Simulation summary

At the PBEsol level, the neutral Ge vacancy (site 3 of 5) in ordered Si0.5Ge2.5N4 in Cc (28-atom supercell) shows a mean outward shift of the defect site's first shell of neighbours of 0.088 Å and a largest shift of a host atom of 0.289 Å.

According to PBEsol, the neutral O vacancy (next to 2 Sc) in ScPb2TaO6 in Amm2 (30-atom supercell) has a mean outward shift of the defect site's first shell of neighbours of 0.086 Å and a largest shift of a host atom of 0.165 Å.

According to PBEsol, a neutral Si vacancy in Ti2SiGe in Pmmm (32-atom cell) has a mean outward shift of the defect site's first shell of neighbours of -0.019 Å and a largest shift of a host atom of 0.097 Å.

According to PBEsol, the neutral In vacancy in InGaO3 in R32 (40-atom supercell) has a mean outward shift of the defect site's first shell of neighbours of 0.145 Å and a largest shift of a host atom of 0.402 Å.

According to PBE, a neutral P vacancy in Na3Sc3Ag6As4P2 in P321 (36-atom cell) has a mean outward shift of the defect site's first shell of neighbours of -0.080 Å and a largest shift of a host atom of 0.215 Å.

At the PBEsol level, the neutral Cd vacancy in Cd2NF in R-3m (28-atom supercell) shows a mean outward shift of the defect site's first shell of neighbours of 0.280 Å and a largest shift of a host atom of 0.364 Å.

According to r²SCAN, a neutral Te vacancy in KInTe2 in I4/mcm (32-atom cell) has a mean outward shift of the defect site's first shell of neighbours of -0.272 Å and a largest shift of a host atom of 0.367 Å.

At the PBE level, the neutral In vacancy (site 2 of 2) in c-indium oxide (40-atom supercell) shows a mean outward shift of the defect site's first shell of neighbours of 0.209 Å and a largest shift of a host atom of 0.222 Å.

At the rev-vdW-DF2 level, a neutral Te antisite on the Nb site in WNbSe3Te in P3m1 (24-atom supercell) shows a mean outward shift of the defect site's first shell of neighbours of 0.180 Å and a largest shift of a host atom of 0.241 Å.

According to rev-vdW-DF2, a neutral W antisite on the Mo site in ordered W0.5Mo0.5Te2 in P-6m2 (24-atom supercell) has a mean outward shift of the defect site's first shell of neighbours of 0.003 Å and a largest shift of a host atom of 0.004 Å.

According to PBEsol, a neutral Zn vacancy (site 2 of 2) in ZnTe in P63mc (32-atom cell) has a mean outward shift of the defect site's first shell of neighbours of -0.172 Å and a largest shift of a host atom of 0.261 Å.

At the PBEsol level, the neutral Ge vacancy (3-fold site) in SnSi3C2Ge2 in R3m (32-atom supercell) shows a mean outward shift of the defect site's first shell of neighbours of -0.468 Å and a largest shift of a host atom of 0.491 Å.

According to PBEsol, the neutral O vacancy (site 1 of 5) in ordered Mg0.2Zn0.8O in R3m (30-atom supercell) has a mean outward shift of the defect site's first shell of neighbours of -0.070 Å and a largest shift of a host atom of 0.275 Å.

At the LDA level, the neutral O vacancy (next to 2 Nb and 1 Ti) in TiNbO4 in Cmmm (24-atom supercell) shows a mean outward shift of the defect site's first shell of neighbours of -0.123 Å and a largest shift of a host atom of 0.195 Å.

According to r²SCAN, the neutral Pb vacancy in Li2MgPb in Fm-3m (32-atom supercell) has a mean outward shift of the defect site's first shell of neighbours of -0.035 Å and a largest shift of a host atom of 0.120 Å.

At the PBE+D3(BJ) level, a neutral Te-on-Ti antisite in WTiS2Te2 in P-6m2 (24-atom cell) shows a mean outward shift of the defect site's first shell of neighbours of 0.175 Å and a largest shift of a host atom of 0.182 Å.